Computed values

[RPBE//rev-vdW-DF2] adsorbed AlCl₃ on Al-terminated Al₃Ti(110) carrying 17.9 pre-adsorbed Ti per nm², 1.4 nm² cell (remark: the same calculation in rev-vdW-DF2 missed its lab check on clean surfaces; the surface itself rearranges; the program warned about an electronic state; an adsorbed state may be short-lived; it may split as it lands): adsorption energy ΔE_ads (exothermic negative) = -2.57 eV, E_ads − E_ads(clean surface), positive if weaker = -1.35 eV
[rev-vdW-DF2//r2SCAN+rVV10] SiH(NMe2)3 adsorbed on hydroxylated bixbyite In2O3(111), with 3.4 bridging OH per nm², coverage 0.56 per nm², intact (remark: not checked against measurements; at best metastable, as a reacted form is lower in r2SCAN+rVV10): adsorbate binding energy E_b (more negative = stronger binding) = -1.06 eV
[HSE06-D3//r2SCAN+rVV10] N2O adsorbed on bare In0.5Ga0.5As(110), coverage 0.69 per nm², intact (remark: the same calculation in r2SCAN+rVV10 missed its lab check; the alloy is an ordered stand-in): adsorbate binding energy E_b (more negative = stronger binding) = -0.34 eV
[HSE06-D3//r2SCAN+rVV10] WCl₅ on mono-H-terminated Ge(100)-(2×1), both dimer atoms carrying one H each, coverage 0.78 per nm², intact (remark: not checked against measurements): adsorbate binding energy E_b (more negative = stronger binding) = -1.19 eV
[RPBE//rev-vdW-DF2] H2 adsorbed on Ir(211) precovered with 2.2 (Cp) per nm², 1.82 nm² cell (remark: the same calculation in rev-vdW-DF2 missed its lab check on clean surfaces; it may split as it lands): adsorption energy ΔE_ads (exothermic negative) = 0.01 eV
[rev-vdW-DF2] atomic F on Si-terminated Mo₃Si(110) with 8.9 F per nm² preadsorbed, 1.35 nm² cell (remark: this method missed its lab check on clean surfaces; the surface itself rearranges): adsorption energy ΔE_ads (exothermic negative) = -4.91 eV, E_ads − E_ads(clean surface), positive if weaker = 0.19 eV
[RPBE-D3//r2SCAN+rVV10] Hf(NMe2)4 adsorbed on fluorinated anatase TiO2(101), with 5.2 terminal F and 5.2 bridging F per nm², coverage 0.86 per nm², intact (remark: not checked against measurements; the gap nearly closes, so it's sensitive to the cell and method; at best metastable, as a reacted form is lower in r2SCAN+rVV10): adsorbate binding energy E_b (more negative = stronger binding) = -1.75 eV
[rev-vdW-DF2] RhCl(CO)2 adsorbed on Si-terminated MnP-type RhSi(011) (axes b < a < c) precovered with 3.8 N(CH3)2 per nm², 1.58 nm² cell (remark: this method missed its lab check on clean surfaces): adsorption energy ΔE_ads (exothermic negative) = -3.33 eV
[RPBE//rev-vdW-DF2] Cu(acac)2 adsorbed on Al-terminated θ-CuAl2(001) precovered with 1.6 CH3CH(CH2)CH3 per nm², 1.83 nm² cell, acac: acetylacetonate (remark: the same calculation in rev-vdW-DF2 missed its lab check on clean surfaces; the surface itself rearranges; a bond is so stretched that an adsorbate may be little more than its pieces; the layer rearranges into a lower form than its reference; an adsorbed state may be short-lived; it may split as it lands): adsorption energy ΔE_ads (exothermic negative) = -2.08 eV
[rev-vdW-DF2//r2SCAN+rVV10] BF₃ adsorbed on GaN(0001) with OH on 3/4 of the top Ga atoms and H₂O on the remaining 1/4, coverage 0.95 per nm², intact (remark: not checked against measurements; the slab has an unscreened polarization field; the surface is metastable, as it has a lower form): adsorbate binding energy E_b (more negative = stronger binding) = -1.25 eV
[r2SCAN+rVV10//rev-vdW-DF2] H₂O adsorbed on the (10-15) surface of ruthenium precovered with 0.6 p-cymene per nm², 1.69 nm² cell, cymene: p-cymene (remark: the same calculation in rev-vdW-DF2 missed its lab check on clean surfaces; the search may have missed a lower arrangement of the layer): adsorption energy ΔE_ads (exothermic negative) = -0.93 eV
[r2SCAN+rVV10//rev-vdW-DF2] Rh(acac)(cod) adsorbed on Rh(111) precovered with 23.5 B per nm², 1.57 nm² cell, acac: acetylacetonate, cod: 1,5-cyclooctadiene (remark: the same calculation in rev-vdW-DF2 missed its lab check on clean surfaces; the surface itself rearranges; an adsorbed state may be short-lived; the layer has a lower arrangement that the search missed; the search may have missed a lower arrangement of the layer; the slab's lower magnetic state isn't used): adsorption energy ΔE_ads (exothermic negative) = -2.76 eV
[RPBE//rev-vdW-DF2] Al(N(CH₃)₂)2(acetylacetonate) adsorbed on RuAl(110) with mixed Al–Ru termination, acac: acetylacetonate (remark: the same calculation in rev-vdW-DF2 missed its lab check): adsorption energy ΔE_ads (exothermic negative) = 0.15 eV, E_form (ref. Al(s), CH₄(g), H₂O(g), NH₃(g), H₂(g)) = 9.02 eV
[optB88-vdW//rev-vdW-DF2] MoCp(CO)2(NO) adsorbed on Mo(110) precovered with 6.8 O per nm², 1.75 nm² cell (remark: the same calculation in rev-vdW-DF2 missed its lab check on clean surfaces; an adsorbed state may be short-lived): adsorption energy ΔE_ads (exothermic negative) = -5.19 eV
[ωB97M-V//r2SCAN+rVV10] Si₂Cl₆ on fluorinated rutile SnO₂(110) (4.7 terminal F and 4.7 bridging F per nm²), coverage 0.78 per nm², intact (remark: not checked against measurements; depends on the slab's thickness; at best metastable, as a reacted form is lower in r2SCAN+rVV10): adsorbate binding energy E_b (more negative = stronger binding) = -0.68 eV
[optB88-vdW//rev-vdW-DF2] Al(CH3)3 adsorbed on Al-terminated NiAl(100) (remark: the same calculation in rev-vdW-DF2 missed its lab check; some starts fell apart, so it may be short-lived): adsorption energy ΔE_ads (exothermic negative) = -1.47 eV, formation energy with Al(s), CH₄(g) and H₂(g) as reference states = 0.35 eV
[HSE06-D3//r2SCAN+rVV10] MeOH adsorbed on bare Si(111), with adatoms and rest atoms (2×2), coverage 0.65 per nm², intact (remark: the same calculation in r2SCAN+rVV10 missed its lab check): adsorbate binding energy E_b (more negative = stronger binding) = -0.62 eV
[r2SCAN+rVV10//rev-vdW-DF2] adsorbed SiH₂I₂ on Si-terminated TaSi₂(10-12) carrying 15.7 pre-adsorbed F per nm², 1.53 nm² cell (remark: the same calculation in rev-vdW-DF2 missed its lab check on clean surfaces; the surface itself rearranges; it may split as it lands; the layer has a lower arrangement that the search missed; the search may have missed a lower arrangement of the layer; may include a further rebuilding of the surface): adsorption energy ΔE_ads (exothermic negative) = -0.56 eV
[RPBE-D3//r2SCAN+rVV10] SiH3(NMe2) adsorbed on hydroxylated MgO(111), with 13.1 bridging OH per nm², coverage 1.09 per nm², intact (remark: not checked against measurements): adsorbate binding energy E_b (more negative = stronger binding) = -0.55 eV
[rev-vdW-DF2] adsorbed HCl on Si-terminated CoSi₂(111) carrying 9.9 pre-adsorbed Cl per nm², 1.12 nm² cell (remark: this method missed its lab check on clean surfaces; the surface itself rearranges; the layer rearranges into a lower form than its reference; the layer has a lower arrangement that the search missed; may include a further rebuilding of the surface): adsorption energy ΔE_ads (exothermic negative) = -0.24 eV, E_ads − E_ads(clean surface), positive if weaker = -0.01 eV
[rev-vdW-DF2] CF₄/Pt(111), clean surface, coverage 0.94 per nm², intact (remark: the same calculation in r2SCAN+rVV10 missed its lab check): adsorbate binding energy E_b (more negative = stronger binding) = -0.17 eV
[ωB97M-V//r2SCAN+rVV10] octafluorocyclobutane adsorbed on α-cristobalite SiO2(101) with 4.9 F per nm², coverage 0.61 per nm², intact (remark: not checked against measurements): adsorbate binding energy E_b (more negative = stronger binding) = -0.39 eV
[rev-vdW-DF2] RhF₃(ads) on (Al,Rh)-terminated RhAl(110) with Cl preadsorbed at 3.0 nm⁻², 1.01 nm² cell (remark: this method missed its lab check on clean surfaces): adsorption energy ΔE_ads (exothermic negative) = -5.74 eV
[RPBE//rev-vdW-DF2] Mo(C₆H₆)₂ adsorbed on the Si-terminated (112) surface of tetragonal MoSi₂ (remark: the same calculation in rev-vdW-DF2 missed its lab check): adsorption energy ΔE_ads (exothermic negative) = 0.18 eV
[ωB97M-V//r2SCAN+rVV10] CO₂ adsorbed on amine-functionalized monoclinic HfO₂(001) with bridging NH₂ and bridging OH at 3.8 and 3.8 per nm², respectively, coverage 0.95 per nm², intact (remark: not checked against measurements; the surface is metastable, as it has a lower form; at best metastable, as a reacted form is lower in r2SCAN+rVV10): adsorbate binding energy E_b (more negative = stronger binding) = -0.51 eV
[r2SCAN+rVV10] W(CO)₆ on fluorinated cubic bixbyite Y₂O₃(111) with F_br at 3.1 nm⁻², coverage 0.52 per nm², intact (remark: not checked against measurements): adsorbate binding energy E_b (more negative = stronger binding) = -1.30 eV
[r2SCAN+rVV10] SiH2Cl2 adsorbed on chlorinated α-Al2O3(0001), with 5.1 terminal Cl and 5.1 bridging OH per nm², coverage 0.73 per nm², intact (remark: not checked against measurements): adsorbate binding energy E_b (more negative = stronger binding) = -0.20 eV
[rev-vdW-DF2] atomic Cl adsorbed on Si-terminated C54-TiSi2(111) precovered with 3.9 (Cp) per nm², 1.82 nm² cell (remark: this method missed its lab check on clean surfaces; the surface itself rearranges; the layer has a lower arrangement that the search missed): adsorption energy ΔE_ads (exothermic negative) = -3.42 eV
[rev-vdW-DF2] Ni(CO)₄ adsorbed on the CO-precovered Si-terminated NiSi₂(111) surface (5.2 CO/nm²), 1.15 nm² cell (remark: this method missed its lab check on clean surfaces): adsorption energy ΔE_ads (exothermic negative) = -0.50 eV, E_ads − E_ads(clean surface), positive if weaker = -0.12 eV
[r2SCAN+rVV10] O₂ on 4H-polytype SiC(000-1) whose top C atoms each carry one H, coverage 1.02 per nm², intact (remark: not checked against measurements; the gap nearly closes, so it's sensitive to the cell and method; at best metastable, as a reacted form is lower in r2SCAN+rVV10): adsorbate binding energy E_b (more negative = stronger binding) = -0.10 eV
[ωB97M-V//r2SCAN+rVV10] SiMe3(NMe2) adsorbed on AlN(10-10), with one OH on each top Al and one H on each top N, coverage 1.08 per nm², intact (remark: not checked against measurements; the surface is metastable, as it has a lower form): adsorbate binding energy E_b (more negative = stronger binding) = -0.76 eV
[r2SCAN+rVV10//rev-vdW-DF2] adsorbed CH₃NCH₂ on Al-terminated Al₃Ta(110) carrying 8.6 pre-adsorbed O per nm², 1.4 nm² cell (remark: the same calculation in rev-vdW-DF2 missed its lab check on clean surfaces; the surface itself rearranges; the layer has a lower arrangement that the search missed; the search may have missed a lower arrangement of the layer): adsorption energy ΔE_ads (exothermic negative) = -2.19 eV